First-principles data

Compound & System & Method & Remark & Adsorbate Bader electron gain in the core-hole state (overstates charge transfer) \\
\hline
(2×2)-O_fcc/Ir(111) at θ_O = 0.25 & C atom (bonded to 3 H and C) of intact adsorbed (1,3-cyclohexadiene)(methylcyclopentadienyl)iridium, surface coverage 0.98 nm⁻² & r²SCAN on r²SCAN+rVV10 geometries & partly dissociated, with a bond stretched by over 18%; a bond of the surface opens & 0.67 \\
hydroxylated α-Al$_{2}$O$_{3}$(0001) (15.3 bridging OH/nm²) & Al atom (in C3H8AlO2; bonded to 2 O, and to 3 O of the surface) of the adsorbed product of the step O-AlMe(OiPr)* + H2O → O-Al(OH)(OiPr)* + CH4 (earlier: AlMe2(OiPr) monomer binds at O-H and loses Me as CH4), surface coverage 0.73 nm⁻² & r²SCAN on r²SCAN+rVV10 geometries & the product may have lower forms & 0.32 \\